First-principles data

reaction [Ga(H2O)6]³⁺ + HPO4²⁻ ⇌ [Ga(H2PO4)(OH)(H2O)4]⁺ + H2O in aqueous solution, ligand, in any protonation state: phosphate by PBE0-D3(BJ)/SMD//B3LYP-D4 with no outer waters (remark: the same calculation in ωB97M-V/SMD missed its lab check; the method's mean absolute error on like measurements is 8.8 log units) => log10 of the stability constant at 25 °C 25.2
reaction [Zn(H2O)6]²⁺ + C4H4O4²⁻ ⇌ [Zn(C4H4O4)(H2O)5] + H2O in aqueous solution, ligand, in any protonation state: succinate by ωB97M-V/SMD//B3LYP-D4 with 12 explicit outer waters (remark: this method missed its lab check; the method's mean absolute error on like measurements is 1.8 log units) => log10 of the stability constant at 25 °C 5.9, standard Gibbs free energy change for the reaction at 25 °C -33.5 kJ mol⁻¹
the aqueous equilibrium [Y(H2O)8]³⁺ + HO2⁻ ⇌ [Y(HO2)(H2O)6]²⁺ + 2 H2O, ligand, in any protonation state: peroxide by DLPNO-CCSD(T)/CBS//B3LYP-D4 plus ωB97M-V/SMD solvation with no outer waters (remark: the same calculation in ωB97M-V/SMD missed its lab check; the method's mean absolute error on like measurements is 9.5 log units) => log10 of the stability constant at 25 °C 16.1
the aqueous equilibrium [Au(H2O)2]⁺ + S2O3²⁻ ⇌ [Au(S2O3)(H2O)]⁻ + H2O, ligand, in any protonation state: thiosulfate by PBE0-D3(BJ)/SMD//B3LYP-D4 with 12 explicit outer waters (remark: the same calculation in ωB97M-V/SMD missed its lab check; the method's mean absolute error on like measurements is 2.2 log units) => log10 of the stability constant at 25 °C 19.8
C5H8NO2⁻ binding to [Cu(H2O)4]⁺ in water to give [Cu(C5H8NO2)(H2O)] with release of 3 H2O, ligand, in any protonation state: L-prolinate by ωB97M-V/C-PCM//B3LYP-D4 with no outer waters (remark: the same calculation in ωB97M-V/SMD missed its lab check) => log10 of the stability constant at 25 °C 12.9
ligand substitution [Mn(HO2)2(H2O)4]⁺ + HO2⁻ → [Mn(HO2)2(H2O2)(OH)(H2O)2] + H2O in aqueous solution, ligand, in any protonation state: peroxide by PBE0-D3(BJ)/SMD//B3LYP-D4 with no outer waters (remark: the same calculation in ωB97M-V/SMD missed its lab check; the method's mean absolute error on like measurements is 8.8 log units) => log10 of the stability constant at 25 °C 13.8
solution-phase equilibrium CHO2⁻ + [Ni(H2O)6]²⁺ ⇌ [Ni(CHO2)(H2O)5]⁺ + H2O (solvent: water), ligand, in any protonation state: formate by ωB97M-V/SMD//B3LYP-D4 with no outer waters (remark: this method missed its lab check; the method's mean absolute error on like measurements is 8.1 log units) => log10 of the stability constant at 25 °C 7.1, standard Gibbs free energy change for the reaction at 25 °C -40.6 kJ mol⁻¹
the aqueous equilibrium [PdCl3(H2O)]⁻ + Cl⁻ ⇌ [PdCl4]²⁻ + H2O by LC-ωPBE-D3(BJ)/SMD//B3LYP-D4 with no outer waters (remark: the same calculation in ωB97M-V/SMD missed its lab check; the method's mean absolute error on like measurements is 8.8 log units) => log10 of the stability constant at 25 °C 4.9
the aqueous equilibrium [CrF5(H2O)]²⁻ + F⁻ ⇌ [CrF6]³⁻ + H2O by LC-ωPBE-D3(BJ)/SMD//B3LYP-D4 with no outer waters (remark: the same calculation in ωB97M-V/SMD missed its lab check; the method's mean absolute error on like measurements is 8.8 log units) => log10 of the stability constant at 25 °C 6.3
reaction [Ru(H2O)6]³⁺ + C5H5N ⇌ [Ru(C5H5N)(H2O)5]³⁺ + H2O in aqueous solution, ligand, in any protonation state: pyridine by LC-ωPBE-D3(BJ)/SMD//B3LYP-D4 with no outer waters (remark: the same calculation in ωB97M-V/SMD missed its lab check; the method's mean absolute error on like measurements is 8.8 log units) => log10 of the stability constant at 25 °C 10.7
the aqueous equilibrium [Pd(H2O)4]²⁺ + Cl⁻ ⇌ [PdCl(H2O)3]⁺ + H2O by DLPNO-CCSD(T)/CBS//B3LYP-D4 plus ωB97M-V/SMD solvation with no outer waters (remark: the same calculation in ωB97M-V/SMD missed its lab check; the method's mean absolute error on like measurements is 9.5 log units) => log10 of the stability constant at 25 °C 19.5
C2H3O2⁻ binding to [Ni(C2H3O2)(H2O)5]⁺ in water to give [Ni(C2H3O2)2(H2O)3] with release of 2 H2O, ligand, in any protonation state: acetate by ωB97M-V/SMD//B3LYP-D4 with no outer waters (remark: this method missed its lab check; the method's mean absolute error on like measurements is 8.1 log units) => log10 of the stability constant at 25 °C 6.0, standard Gibbs free energy change for the reaction at 25 °C -34.1 kJ mol⁻¹
aqueous equilibrium [Y(H2O)8]³⁺ + C2H4O7P2⁴⁻ ⇌ [Y(C2H5O7P2)(OH)(H2O)6]⁻ + H2O, ligand, in any protonation state: 1-hydroxyethane-1,1-diphosphonate by r2SCAN-D4/SMD//B3LYP-D4 with no outer waters (remark: the same calculation in ωB97M-V/SMD missed its lab check; the method's mean absolute error on like measurements is 8.8 log units) => log10 of the stability constant at 25 °C 29.4
reaction [Ni(H2O)6]²⁺ + C4H2O4²⁻ ⇌ [Ni(C4H2O4)(H2O)5] + H2O in aqueous solution, ligand, in any protonation state: maleate by ωB97M-V/C-PCM//B3LYP-D4 with no outer waters (remark: the same calculation in ωB97M-V/SMD missed its lab check) => log10 of the stability constant at 25 °C 20.3
the aqueous equilibrium [SnCl5(H2O)]⁻ + Cl⁻ ⇌ [SnCl6]²⁻ + H2O by ωB97M-V/SMD//B3LYP-D4 with 12 explicit outer waters plus a DLPNO-CCSD(T) correction found without them (remark: the same calculation in ωB97M-V/SMD missed its lab check; the method's mean absolute error on like measurements is 2.3 log units) => log10 of the stability constant at 25 °C -2.5
reaction [La(H2O)9]³⁺ + HPO4²⁻ ⇌ [La(HPO4)(H2O)8]⁺ + H2O in aqueous solution, ligand, in any protonation state: phosphate by ωB97M-V/C-PCM//B3LYP-D4 with no outer waters (remark: the same calculation in ωB97M-V/SMD missed its lab check) => log10 of the stability constant at 25 °C 21.9